Calculated properties

PtBi2 (P-3m1)
functional: isotropic Eliashberg theory in PBEsol
superconducting temperature by isotropic Eliashberg theory: 3.7 K
observed: PtBi2 (phase not stated): superconducting temperature 0.155 K

shandite-type In2Ni3Se2
functional: isotropic Eliashberg theory in PBEsol
superconducting temperature by isotropic Eliashberg theory: 0.0 K

Al2Ga2Ca (I4/mmm, tetragonal)
functional: isotropic Eliashberg theory in PBEsol
superconducting temperature by isotropic Eliashberg theory: 0.6 K

ThSbTe (P4/nmm, tetragonal)
functional: isotropic Eliashberg theory in PBEsol
superconducting temperature by isotropic Eliashberg theory: 0.0 K

RhAuZn2 (P4/mmm)
functional: isotropic Eliashberg theory in r2SCAN
superconducting temperature by isotropic Eliashberg theory: 0.0 K

beta-AuTi3 (Pm-3n, cubic)
functional: isotropic Eliashberg theory in PBEsol
superconducting temperature by isotropic Eliashberg theory: 0.3 K
observed: superconducting temperature 1 K (A15, highest reported at stoichiometric composition)

ScBeSiAs (P4/nmm)
functional: isotropic Eliashberg theory in PBEsol
superconducting temperature by isotropic Eliashberg theory: 0.0 K

Cu2Ac2Se (R-3m, rhombohedral)
functional: isotropic Eliashberg theory in PBEsol
superconducting temperature by isotropic Eliashberg theory: 0.2 K

CaSiH (R-3m, rhombohedral)
functional: isotropic Eliashberg theory in PBEsol
superconducting temperature by isotropic Eliashberg theory: 0.0 K

ThOs2 (Fd-3m)
functional: isotropic Eliashberg theory in PBEsol
superconducting temperature by isotropic Eliashberg theory: 3.9 K

antifluorite Be2B
functional: isotropic Eliashberg theory in PBEsol
superconducting temperature by isotropic Eliashberg theory: 6.3 K

Rh2KAs2 (I4/mmm, tetragonal)
functional: isotropic Eliashberg theory in r2SCAN
superconducting temperature by isotropic Eliashberg theory: 0.0 K